Compound & Space group & Case & Method & Result \\
\hline
orthorhombic Ru1 Si3 W2 Zr3 (010) & Amm2, No. 38 & 18.3 Å thin film & DFT (PBE) & average nearest-neighbor distance 2.599 Å; geometric slab thickness excluding atomic radii 16.83 Å; minimum interatomic distance 2.449 Å \\
TaNbP2 & P-6m2 & (11-20) surface, 8.3 Å film & DFT (PBE) & WF 4.12 eV \\